SrCd2Sb2 in P-3m1, +2.25% biaxial strain in the (10-10) plane
functional: PBE
near-Fermi-level density of states (DOS, window half-width ≈ 0.2 eV): 0.026 states/eV per atom
strain energy E_s: 6.084 meV atom⁻¹
mean in-plane normal stress in the tension-positive convention: 1.466 GPa

Hf2Se3Te, two-dimensional structure
functional: PBEsol
remark: doubtful
near-Fermi-level density of states (DOS, window half-width ≈ 0.2 eV): 0.122 states/eV per atom

CoIr2NiSi4 in Pm, at 12 GPa
functional: PBE
near-Fermi-level density of states (DOS, window half-width ≈ 0.2 eV): 0.406 states/eV per atom

WReTe4 in P-6m2
functional: LDA
near-Fermi-level density of states (DOS, window half-width ≈ 0.2 eV): 0.582 states/eV per atom

SiC in Cm, +1.6% uniaxial strain along [010], other dimensions held
functional: PBE
near-Fermi-level density of states (DOS, window half-width ≈ 0.2 eV): 0.194 states/eV per atom
strain energy E_s: 2.393 meV atom⁻¹
uniaxial stress (tension positive): 4.178 GPa

TiMo in Cmmm, -0.8% uniaxial strain along [010]
functional: PBEsol+SOC
near-Fermi-level density of states (DOS, window half-width ≈ 0.2 eV): 1.234 states/eV per atom
average Fermi velocity: 4.342 10⁵ m/s

ScTiCu2 in P4/mmm, -1.2% biaxial strain in the (001) plane
functional: r2SCAN
near-Fermi-level density of states (DOS, window half-width ≈ 0.2 eV): 0.816 states/eV per atom
average Fermi velocity: 3.010 10⁵ m/s
spin polarization near the Fermi level: 23.83 %
max. atomic spin moment m_s: 0.460 μ_B

Mn6GaAl in Cmmm
functional: PBEsol
near-Fermi-level density of states (DOS, window half-width ≈ 0.2 eV): 0.934 states/eV per atom
spin polarization near the Fermi level: -48.14 %
max. atomic spin moment m_s: 2.512 μ_B

Co2PdNiGe4 in Pm
functional: rSCAN
near-Fermi-level density of states (DOS, window half-width ≈ 0.2 eV): 0.283 states/eV per atom

HfZrN2 in P4/mmm, +1% uniaxial strain along [100]
functional: PBEsol
near-Fermi-level density of states (DOS, window half-width ≈ 0.2 eV): 0.306 states/eV per atom
average Fermi velocity: 10.14 10⁵ m/s
strain energy E_s: 1.232 meV atom⁻¹
uniaxial stress (tension positive): 3.493 GPa

nickel disilicide in Fm-3m, +3% biaxial strain in the (001) plane, other dimensions held
functional: AM05
near-Fermi-level density of states (DOS, window half-width ≈ 0.2 eV): 0.310 states/eV per atom
average Fermi velocity: 6.837 10⁵ m/s
strain energy E_s: 23.28 meV atom⁻¹
mean in-plane normal stress in the tension-positive convention: 8.791 GPa

SnZnTe2 in I4/mcm
functional: PBE
near-Fermi-level density of states (DOS, window half-width ≈ 0.2 eV): 0.450 states/eV per atom

TiMoN2 in P-3m1
functional: PBE
near-Fermi-level density of states (DOS, window half-width ≈ 0.2 eV): 0.296 states/eV per atom
average Fermi velocity: 3.576 10⁵ m/s

Bi2Te3-type diindium tritelluride in R-3m
functional: LDA
near-Fermi-level density of states (DOS, window half-width ≈ 0.2 eV): 0.295 states/eV per atom

HfZr2C3 in I4/mmm, on the lattice of HfTa2C3
functional: PBEsol
near-Fermi-level density of states (DOS, window half-width ≈ 0.2 eV): 0.136 states/eV per atom

ThCr2Si2-type LaPd2As2, +2% biaxial strain in the (001) plane, other dimensions held
functional: LDA
near-Fermi-level density of states (DOS, window half-width ≈ 0.2 eV): 0.329 states/eV per atom
strain energy E_s: 11.66 meV atom⁻¹
mean in-plane normal stress in the tension-positive convention: 4.740 GPa

BaTaS3 in P63/mmc
functional: PBEsol
near-Fermi-level density of states (DOS, window half-width ≈ 0.2 eV): 0.322 states/eV per atom

WNbCN in Pm
functional: PBE
near-Fermi-level density of states (DOS, window half-width ≈ 0.2 eV): 0.518 states/eV per atom

TaGeSi in P3212, +1% biaxial strain in the (11-20) plane
functional: PBE
near-Fermi-level density of states (DOS, window half-width ≈ 0.2 eV): 0.393 states/eV per atom
strain energy E_s: 3.884 meV atom⁻¹
mean in-plane normal stress in the tension-positive convention: 3.876 GPa

211 MAX phase Nb2AlC, -0.75% biaxial strain in the (0001) plane
functional: PBE
near-Fermi-level density of states (DOS, window half-width ≈ 0.2 eV): 0.403 states/eV per atom
strain energy E_s: 1.738 meV atom⁻¹
mean in-plane normal stress in the tension-positive convention: -2.421 GPa

AlCu in R-3m, on the lattice of NiCu
functional: PBEsol
near-Fermi-level density of states (DOS, window half-width ≈ 0.2 eV): 0.304 states/eV per atom
average Fermi velocity: 7.227 10⁵ m/s

TiCrN2 in P3m1, +0.75% uniaxial strain along [0001]
functional: PBE
near-Fermi-level density of states (DOS, window half-width ≈ 0.2 eV): 0.667 states/eV per atom
average Fermi velocity: 3.330 10⁵ m/s
spin polarization near the Fermi level: -17.93 %
max. atomic spin moment m_s: 2.120 μ_B
strain energy E_s: 0.206 meV atom⁻¹
uniaxial stress (tension positive): 0.758 GPa

BFO in R3c, spins ferromagnetic
functional: r2SCAN
near-Fermi-level density of states (DOS, window half-width ≈ 0.2 eV): 0.240 states/eV per atom
spin polarization near the Fermi level: -19.07 %
max. atomic spin moment m_s: 4.103 μ_B
measured: BiFeO3 (perovskite, R3c): ordered moment = 3.7 μB (for Fe, neutron diffraction)

B2 CuZn
functional: LDA
near-Fermi-level density of states (DOS, window half-width ≈ 0.2 eV): 0.236 states/eV per atom
average Fermi velocity: 13.15 10⁵ m/s
shear modulus (VRH average): 40.43 GPa
E_Hill: 111.5 GPa
single-crystal elastic constant C11: 163.1 GPa
single-crystal elastic constant C12: 149.8 GPa
measured: shear modulus = 36.9 GPa (298 K, Hill average of single-crystal elastic constants, ultrasonic), C11 = 129 GPa (298 K, adiabatic), C12 = 110 GPa (B2, single crystal, 298 K); CuZn (bcc): Young's modulus = 98.067 GPa (polycrystal)

cubic SrRuO3 in Pm-3m
functional: PBEsol
near-Fermi-level density of states (DOS, window half-width ≈ 0.2 eV): 0.567 states/eV per atom
spin polarization near the Fermi level: 7.15 %
max. atomic spin moment m_s: 0.796 μ_B
energy difference ΔE with respect to the Imma phase: 32.17 meV atom⁻¹
measured: SrRuO3 (perovskite, Pnma): ordered moment = 1.4 μB (for Ru, neutron diffraction)

delafossite PdCoO2, +2.4% uniaxial strain along [11-20], other dimensions held
functional: PBE
remark: doubtful
near-Fermi-level density of states (DOS, window half-width ≈ 0.2 eV): 0.220 states/eV per atom

Ni4Si3Ge in Pm, -2.25% biaxial strain in the (010) plane
functional: r2SCAN
near-Fermi-level density of states (DOS, window half-width ≈ 0.2 eV): 0.243 states/eV per atom
strain energy E_s: 6.325 meV atom⁻¹
mean in-plane normal stress in the tension-positive convention: -3.809 GPa

Au4PbSiP4 in Amm2
functional: PBEsol
near-Fermi-level density of states (DOS, window half-width ≈ 0.2 eV): 0.315 states/eV per atom

TiNbN2 in P4/mmm, -2% uniaxial strain along [100]
functional: PBE
near-Fermi-level density of states (DOS, window half-width ≈ 0.2 eV): 0.472 states/eV per atom
average Fermi velocity: 7.658 10⁵ m/s
uniaxial stress (tension positive): -6.407 GPa

MoGa in P4/mmm, at 3 GPa
functional: PBE
near-Fermi-level density of states (DOS, window half-width ≈ 0.2 eV): 0.902 states/eV per atom
average Fermi velocity: 5.598 10⁵ m/s

Pt3Ni3GeSi2 in I-4m2, +1.5% biaxial strain in the (001) plane, other dimensions held
functional: PBEsol
near-Fermi-level density of states (DOS, window half-width ≈ 0.2 eV): 0.355 states/eV per atom
strain energy E_s: 8.494 meV atom⁻¹
mean in-plane normal stress in the tension-positive convention: 6.148 GPa

NbWSi in P-62m
functional: PBEsol
remark: doubtful
near-Fermi-level density of states (DOS, window half-width ≈ 0.2 eV): 0.361 states/eV per atom